* germanium(IV) chloride (space group #121): HSE06+D3 (remark: without LO-TO splitting) highest Γ-point phonon frequency 441 1/cm
* Cs2ZnSiTe4 (space group I-42m): HSE06 hybrid DFT (remark: without LO-TO splitting) highest Γ-point phonon frequency 367 1/cm
* copper scandium oxide (space group #33), lattice parameters set to CuGaO2 values: DFT (PBEsol) (remark: without LO-TO splitting) highest Γ-point phonon frequency 624 1/cm
* Ba2TiSnO6 (space group #225), under an applied pressure of 6 GPa: DFT (PBEsol) (remark: without LO-TO splitting) highest Γ-point phonon frequency 794 1/cm
* Hf3NbN4 (space group #47): DFT (PBEsol) (remark: without LO-TO splitting) highest Γ-point phonon frequency 564 1/cm
* K2CuIrH6 (space group #164), -0.5% (0001) biaxial strain: r2SCAN meta-GGA (remark: without LO-TO splitting) highest Γ-point phonon frequency 1972 1/cm
* CdHgZn2Se4 (space group #8): PET-MAD-S 1.6+D3(BJ) (machine-learned potential) (remark: without LO-TO splitting) highest Γ-point phonon frequency 213 1/cm
* RbCd4P2As (space group #166), +1.5% (0001) biaxial strain: DFT (PBEsol) (remark: without LO-TO splitting) highest Γ-point phonon frequency 273 1/cm